| crystal | space group | case | theory | remark | result |
|---|---|---|---|---|---|
| rock-salt TiC | - | chromium at the titanium position, dopant: Cr, 3.7% | DFT-HSE06 | - | density of states within about 0.4 eV of the Fermi energy 0.158 states/eV per atom |
| Cr1 Ge2 Li1 O6 | C2/c | (001) face, 5.1 Å thin film | DFT-PBEsol | - | electron affinity (EA) 4.9 eV |
| ordered Hf<sub>0.5</sub>Ti<sub>0.5</sub>W<sub>7</sub> | Cmmm | neutral tungsten vacancy (site 6 of 6), relative to the pure elements, supercell of 32 atoms | DFT-r2SCAN | - | formation enthalpy 3.7 eV |
| B2 Ge1 Mg2 Rh5 | P4/mbm | aluminum at the germanium position, 1/4 substitution | DFT-PBEsol | - | density of states within about 0.4 eV of the Fermi energy 0.236 states/eV per atom |
| Bi2 Ir1 Sc4 | I4/mcm | (101) face, 12.3 Å thin film | SOGGA | doubtful: it includes the strain energy of another functional's geometry | E<sub>surf</sub> 1.3 J/m² |
| CoGa2 | Cmcm | - | DFT-PBEsol | - | density of states within about 0.4 eV of the Fermi energy 0.418 states/eV per atom |
| Nb2Cr3Al | R-3m | Sn substituting for Al, 1 in 4 | r2SCAN+rVV10 | - | density of states within about 0.4 eV of the Fermi energy 0.597 states/eV per atom |
| Ge4 N1 P7 | R3 | - | DFT-r2SCAN | doubtful | average nearest-neighbor distance for nitrogen atoms 1.676 Å |
| RhPdZnAl | P4mm | (110) surface, 8.5 Å film | DFT-HSE06 | - | density of states within about 0.2 eV of the Fermi energy 0.276 states/eV per atom |
| ordered HfS<sub>0.5</sub>Se<sub>1.5</sub> | - | sheet | HSE12 | - | computed largest energy gap near the Fermi level 1.764 eV; computed HOMO-LUMO gap 1.764 eV |
| beta-NaFeO2-type MgSiN<sub>2</sub> | - | beryllium at the magnesium position, 1/8 substitution | DFT-r2SCAN | doubtful: the cell isn't fully relaxed | energy of substitution 0.6 eV |
| Ga3 In3 S1 Te5 | Cm | - | HSE06+D3(BJ) | - | m<sub>e</sub>* 0.35 m0 |